DFT results

| Formula | Space group | Case | Method | Remark | Result |
|---|---|---|---|---|---|
| a-InGaZnO (In:Ga:Zn = 1:3:2) | - | Zn atom (with a share of the trapped electrons; neighbours O at 1.96, 2.05 and 2.07 Å; nearest metal In at 2.67 Å; 2.99 Å from the defect) at interstitial H (charge -1; as a hydroxyl; nearest metals Ga at 2.4 Å, Zn at 2.6 Å, In at 2.9 Å, Zn at 3.0 Å and Zn at 3.0 Å) | HSE06 on r2SCAN geometries | such values missed their lab check; a learned potential made the glass; metals trap two of the electrons, and in HSE06 such forms are almost never as stable as charge +1; includes a lasting rearrangement of the glass | ⁶⁷Zn quadrupolar coupling constant C_Q -17.9 MHz; EFG asymmetry parameter η 0.62 |
| Ru self-diffusion along the coincidence interface of Ru(0001) with N-terminated wurtzite AlN(000-1) | - | matched at 4:3 surface cells, rotated by 30°, AlN strained by 0.5% and 0.5% | RPBE | the same calculation in r2SCAN missed its lab check; an idealized interface | activation energy Q for diffusion parallel to [2-1-10], incl. any defect formation 2.70 eV; activation energy Q for diffusion parallel to [01-10], incl. any defect formation 2.70 eV; change in diffusion activation energy from bulk to boundary (direction of lowest activation energy) -2.21 eV |
| chlorine replacing aluminum at a Σ9 (221)/[1-10] symmetrical tilt grain boundary in RuAl with the CsCl structure | - | 3.75 solute atoms per nm² | LAK + Landauer transport | the same calculation in r2SCAN missed its lab check on pure metals' clean boundaries; may not be converged | excess specific resistance relative to the clean boundary 0.818 fΩ m²; RA product 1.72 fΩ m²; mean reflection coefficient for electrons 70.3 %; G/A (Landauer) 0.4092 ×10¹⁵ S/m² |
| vacuum-separated Hf0.5Zr0.5O2 (-101) slab containing 8 cation layers and constructed from the monoclinic structure (space group P21/c) | - | Hf and Zr in alternate planes, at -3% biaxial strain, bare | HSE06 on r2SCAN+rVV10 geometries | this method missed its lab check; the k-mesh can miss a band edge | ionization energy (IE) from the bulk VBM to the mean vacuum level of the two faces 7.56 eV |
| Si(111), with one H on each top Si atom | - | etch step (*Si)3SiH + HCl(g) → (*Si)2SiHCl + *SiH (HCl breaking the Si-Si back bond), 1.15 nm² cell | HSE06-D3(BJ)//r2SCAN+rVV10 | r2SCAN+rVV10 missed its lab check on barriers | activation barrier relative to the adsorbed state 1.85 eV; TS energy relative to separated reactants 1.68 eV; transition-state energy relative to the final state, ETS − EFS 1.68 eV; max_(i<j) (Ej − Ei) along the reaction path 1.85 eV |
| cubic Mo | #229 | surface step with line direction [010] on the (100) plane, unreconstructed, one layer high, from the vicinal (901) surface with terraces 14.1 Å wide | RPBE on rescaled PBEsol geometries | the same calculation in r2SCAN+rVV10 missed its lab check; not converged with the slab's thickness or the k-mesh | E_step per period along the step -8 meV; step formation energy β per unit length -2.6 meV/Å |
| amorphous InGaZnO4 of low density (5.24 g/cm³) | - | O atom (bonded to 2 In, 1 Ga and 1 Zn at 1.91 to 2.16 Å), defect-free, quenched sample 6 | r2SCAN with semicore states | such values missed their lab check; a learned potential made the glass | oxygen-17 quadrupolar coupling C_Q -2.09 MHz |
| P21/c Hf0.5Zr0.5O2 with 3.12% of the cations replaced by Zn, charge-balanced by O vacancies at 1.56% site concentration | - | clamped to the polar phase's (001) plane at 0% biaxial strain, in its own lowest orientation, one quasi-random Zr16Hf15ZnO63 cell | r2SCAN+rVV10 | not checked against measurements | shortest pseudocubic lattice parameter 5.038 angstrom; bpc (apc ≤ bpc ≤ cpc) 5.243 angstrom; long-axis lattice parameter of the pseudocubic cell 5.269 angstrom |
| amorphous HfO2 (6.7 F nm⁻²) | - | reaction Hf* + 4 F* + 2 HCl(g) → Hf vacancy + HfF2Cl2(g) + 2 HF(g) at a top Hf atom (originally bonded to 5 F and 1 O), 1.19 nm² cell | r2SCAN+rVV10 | this method missed its lab check on which materials etch; one patch of a glass that a learned potential made; the surface is metastable, as it has a lower form | energy of the overall reaction per atom removed 4.68 eV |
| aqueous [Ce(C2H3O2)2(H2O)6]⁺ | - | capped square antiprismatic, doublet, ligand bound by 3 carboxyl O; ligand, in any protonation state: acetate | ωB97M-V/SMD//B3LYP-D4 with no outer waters | - | E_HOMO -8.780 eV; LUMO energy (may be a diffuse state) 0.360 eV; solvation free energy (continuum model) -355.2 kJ mol⁻¹; dipole moment μ about the centre of mass 10.64 D |
| gaseous MoO2(Me-amd)2 | - | name: bis(N,N'-dimethylacetamidinato)dioxomolybdenum | ωB97X-D3(BJ) | - | vibrational zero-point energy 7.383 eV |
| one Rh atom on free-standing monolayer 1H-MoS2 with one S vacancy in the upper face, at 4% biaxial tension | - | where it lands from above, in a periodic sheet of 80 atoms | r2SCAN+rVV10 | - | HOMO level, with the atom-side vacuum level as zero -5.74 eV; energy of the lowest unoccupied state referenced to the atom-side vacuum level -5.41 eV |